Calculated properties

| Compound | Symmetry | System | Theory | Remark | ¹⁰⁵Pd axial hyperfine constant b (with A∥ = a + 2b) [MHz] |
|---|---|---|---|---|---|
| tetragonal O$_3$SrTi | I4/mcm, tetragonal | Pd at the Ti position, charge -2, spin 1, about Ci symmetry, nucleus: Pd with 6 O at 2.12 Å, part of the defect and with the most spin | r2SCAN on HSE06 geometries | transition-metal guests' couplings missed their lab check; some of the distortion may be the host's own; the orbital term is left out, and may be large | -0.87 |